Simulation summary

clean Al(111) surface, N atom (bonded to 2 C and Hf; one of 2 alike) of intact adsorbed HfCp(NMe2)3, coverage 0.91 × 10¹⁴ cm⁻²
functional: r²SCAN+rVV10
bonded N–C distance: 1.45 angstrom
bonded N–Hf distance: 2.05 angstrom
z − z(top heavy atom of the adsorbate-free surface): 6.0 angstrom

an O vacancy with added H near the interface of amorphous SiO2 on amorphous InGaZnO4, 5.6 Å into the amorphous SiO2 from interface 2
functional: TASK
remark: one site in one model; shallow levels aren't counted; the passivant doesn't stay bonded at the defect
energetically favored charge state with the Fermi level at the top of the valence band of amorphous InGaZnO4: 3 e
q at EF = E_CBM of amorphous InGaZnO4: 1 e